* intermetallic TiW2 (space group Fd-3m, No. 227): r2SCAN DOS near EF (about ±0.2 eV) 0.388 states/eV per atom, polarization-averaged intraband plasma energy 4.661 eV, ρ × λ (directional average) 15.78 10⁻¹⁶ Ω m², ΔE relative to P-3m1 102.6 meV/atom
* ScTiIrGa (space group P4mm): LAK DOS near EF (about ±0.2 eV) 0.833 states/eV per atom, average band velocity magnitude at EF 2.470 10⁵ m/s
* intermetallic Li2AuCu3 (space group P4/mmm, No. 123): optPBE-vdW DOS near EF (about ±0.2 eV) 0.295 states/eV per atom
* Lu2InGe (space group Amm2): HSE06 DOS near EF (about ±0.2 eV) 0.460 states/eV per atom, average band velocity magnitude at EF 5.160 10⁵ m/s